CH3C(CH2)OH(a) → CH3C(CH)OH(a) + H(a) on the Cu(111) facet was studied in RPBE//rev-vdW-DF2 (remark: not checked against measurements), where its energy of reaction with all species adsorbed separately equals 0.52 eV.
Within r²SCAN+rVV10, the etch step *MoO + *O → MoO2(g) (the Mo is an adatom, and takes O from the terrace) on Mo(110) with a terrace O coverage of 8.0 nm⁻² (1.12 nm² surface cell) (remark: not checked against measurements; the initial surface has a lower form) is found to have a ΔEr for forming the adsorbed products, before they desorb of 0.17 eV and a ΔE_rxn with the product adsorbed in its lowest-energy form found of -0.36 eV.
Within ωB97M-V//r²SCAN+rVV10, the reaction APTES → C9H22NO3Si* + H* (by N-H scission, opening one of the surface's Si-O bonds; APTES = (3-aminopropyl)triethoxysilane) on amorphous SiO2 with 4.1 OH per nm² (1.45 nm² cell) (remark: not checked against measurements; one patch of a glass that a learned potential made; the slab has a lower form) is found to have a reaction energy from the separated reactants to the adsorbed products of -1.44 eV.
Within optB88-vdW//rev-vdW-DF2, CH3C(C)OH(a) → CH3C(C)O(a) + H(a) on the Ru(0001) facet (remark: not checked against measurements) is found to have an energy of reaction with all species adsorbed separately of -0.16 eV.
The reaction PHC(CH3)3* → PC(CH3)3* + H* (decomposition of an adsorbed fragment; the group's H moves to a surface Ge atom that is three or more bonds from its site, and its P atom bonds to a surface Ge atom that is two bonds from its site) at the two atoms of one dimer (Ge-PHC(CH3)3 and Ge-H) on otherwise clean Si(001)-(2×1) with a Ge top layer (2.36 nm² surface cell) was studied in HSE06-D3(BJ)//r²SCAN+rVV10 (remark: not checked against measurements), where its reaction energy ΔE equals 0.27 eV.
Within RPBE//rev-vdW-DF2, the reaction OH* → H* + O* on Ir(211) (remark: not checked against measurements) is found to have an energy of reaction with all species adsorbed separately of -0.27 eV.
the reaction Ti(NH)F4* → TiF4* + NH* on N/Ti-terminated TiN(100) was studied in optB88-vdW//rev-vdW-DF2 (remark: this method puts whole depositions too far uphill), where its energy of reaction with all species adsorbed separately equals 0.79 eV.
Within r²SCAN+rVV10//rev-vdW-DF2, the reaction CH3C(CH2)CH2* → tmm* + H* on Al-terminated RuAl(100) (tmm: trimethylenemethane) (remark: not checked against measurements) is found to have an energy of reaction with all species adsorbed separately of 0.15 eV.